1. 4H-SiC, F_C-Ge_Si associate, energetically preferred configuration in each charge state: HSE06 (remark: not checked against measurements) lowest principal value of the elastic dipole (positive if it expands the crystal) (charge 0) -3.0 eV, middle principal value of the elastic dipole (positive if it expands the crystal) (charge 0) 15.8 eV, highest principal value of the elastic dipole (positive if it expands the crystal) (charge 0) 23.8 eV